the Σ77 (8-23)[11-2] symmetric tilt grain boundary in fcc Al
functional: r2SCAN
radius of the largest interstitial hole, to the nearest nucleus: 2.40 Å

the Σ11 (110) twist grain boundary in fcc Cu
functional: r2SCAN
radius of the largest interstitial hole, to the nearest nucleus: 1.92 Å

symmetric Σ33 (714) [11-2] tilt boundary in bcc tantalum
functional: r2SCAN
remark: may depend on the cell's size
radius of the largest interstitial hole, to the nearest nucleus: 2.03 Å

asymmetric 29° grain boundary (3 -1 0)/(-1 1 0) in δ-Ni2Si
functional: r2SCAN
remark: may depend on the cell's size
radius of the largest interstitial hole, to the nearest nucleus: 1.98 Å

complex stacking fault on (1 1 1) with displacement vector 1/6[1 1 -2] in L12 Al3Sc
functional: r2SCAN
radius of the largest interstitial hole, to the nearest nucleus: 2.05 Å

Σ3 [1-10] (11-1)_1/(-1-15)_2 asymmetric tilt boundary in a bcc Nb bicrystal
functional: r2SCAN
radius of the largest interstitial hole, to the nearest nucleus: 1.99 Å

(33-62) twin boundary in TaN with the WC structure
functional: r2SCAN
radius of the largest interstitial hole, to the nearest nucleus: 2.14 Å

the Σ3 (22-1)/(001)[1-10] asymmetric tilt grain boundary in fcc Ir
functional: r2SCAN
radius of the largest interstitial hole, to the nearest nucleus: 2.07 Å

the Σ5 (210)[001] symmetric tilt grain boundary in β-Sn
functional: r2SCAN
remark: r2SCAN puts another bulk phase lower
radius of the largest interstitial hole, to the nearest nucleus: 2.54 Å

[1-210] symmetric tilt grain boundary with (20-25) boundary plane in hcp Re
functional: r2SCAN
remark: a lower structure may exist
radius of the largest interstitial hole, to the nearest nucleus: 2.14 Å

Σ19 symmetric tilt boundary with boundary plane (532) and tilt axis [-111] in CsCl-type RuAl
functional: r2SCAN
remark: may depend on the cell's size
radius of the largest interstitial hole, to the nearest nucleus: 1.94 Å

boundary of a (21-33) twin in WC (structure type WC)
functional: r2SCAN
radius of the largest interstitial hole, to the nearest nucleus: 2.05 Å

the Σ19 (116)[1-10] symmetric tilt grain boundary in CsCl-type IrAl
functional: r2SCAN
radius of the largest interstitial hole, to the nearest nucleus: 2.14 Å